Simulation summary

BaAgAuSiSe₄ (C2) by PBEsol+D3 (remark: doubtful: it includes the strain energy of another functional's geometry) -> mixing enthalpy with respect to I222 BaAu₂SiSe₄ and I222 BaAg₂SiSe₄ -2.905 meV per atom